crystal	symmetry	functional	remark	result
C$_{17}$H$_{18}$FeO	P1, #1	r2SCAN+rVV10 shifted to the HSE06 gap	-	refractive index at 589 nm (at 38° from c) 1.73; refractive index at 589 nm (at 31° from a) 1.82; refractive index at 589 nm (at 43° from b) 1.83
K2Se2S	Cmc21	r2SCAN+rVV10	-	electron mass (along a) 0.24 m_e; electron mass (along c) 0.66 m_e; electron mass (along b) 4.2 m_e
Ca1 Rh1 Zn4	F$\bar{4}$3m, #216	DFT (r2SCAN)	-	reflectance (450 nm) 55 %; reflectance (550 nm) 58 %; reflectance (633 nm) 57 %; reflectance (650 nm) 55 %
Fe5 P4 Ti3	Pm, #6	DFT (r2SCAN)	metallic, and in good metals electrons carry most of the heat	bulk over shear modulus 1.59; longitudinal sound speed 7.12 km/s; transverse sound speed 4.16 km/s; mean sound speed 4.62 km/s; Debye temperature 597 K; minimum lattice thermal conductivity 1.6 W/(m K)
Ce1 Cs3 F9 Rb2	P$\bar{3}$m1, #164	r2SCAN shifted to the HSE06 gap	-	refractive index at long wavelengths 1.45; electronic permittivity 2.10; refractive index at 589 nm 1.46; birefringence at long wavelengths 0.014; birefringence at 589 nm 0.015; Abbe number 57
Ag2Sn3Se8	C2/m	hybrid DFT (HSE06)	-	calculated band gap with spin-orbit coupling 0.00 eV
Ca2 K3 Se6 U1	C2/m, #12	r2SCAN+rVV10	-	nearest neighbours (U–Se) 2.78 Å; nearest neighbours (Ca–Se) 2.96 Å; nearest neighbours (K–Se) 3.24 Å
MnNi6Sn	P-6m2	DFT (r2SCAN)	-	mean Bader charge (Mn) 0.71 e; mean Bader charge (Ni) -0.21 e; mean Bader charge (Sn) 0.55 e
Sc2SbN	P4/nmm	DFT (r2SCAN)	-	colour CIELAB (L*) 69; colour CIELAB (a*) -1; colour CIELAB (b*) -1; colour CIELAB (C*) 1
Hf1 P1 V1	Pnma, #62	DFT (r2SCAN)	-	field gradient Vzz (Hf) 4.45 ×10²¹ V/m²; field gradient's asymmetry (Hf) 0.98; quadrupole coupling size (Hf) 363 MHz; highest NQR line (Hf) 69.7 MHz; field gradient Vzz (V) -2.93 ×10²¹ V/m²; field gradient's asymmetry (V) 0.06
Au4 Mg1 Sn3 Sr2	P$\bar{4}$m2, #115	DFT (r2SCAN)	-	states at Fermi level with spin-orbit coupling 0.41 per eV per atom
Co1 Li2 O8 S2	P2$_{1}$/c, #14	r2SCAN+U	-	elastic constant (C44) 40.7 GPa; elastic constant (C55) 26.1 GPa; elastic constant (C66) 29.9 GPa; elastic constant (C15) 4.0 GPa; elastic constant (C25) 1.3 GPa; elastic constant (C35) -2.1 GPa
I3 S24 Sb1	R3m, #160	r2SCAN+rVV10	-	elastic constant (C11) 24.4 GPa; elastic constant (C12) 9.3 GPa; elastic constant (C13) 6.0 GPa; elastic constant (C33) 15.0 GPa; elastic constant (C44) 5.9 GPa; elastic constant (C14) 0.9 GPa
famatinite (Cu$_{3}$SbS$_{4}$)	-	DFT (r2SCAN)	-	sunlight absorbed by an opaque piece 69 %; daylight through a 10 nm film 57 %; width of hyperbolic range 0.00 eV; mean interband ε2 from 800 to 2500 nm 12
Ba3Sc2UO9	P-3m1	DFT (r2SCAN)	-	volume 14.9 Å³ per atom
Al2 Ca3 Cu2	Pbcm, #57	DFT (r2SCAN)	-	resistivity times mean free path along worst axis 48.0 ×10⁻¹⁶ Ω m²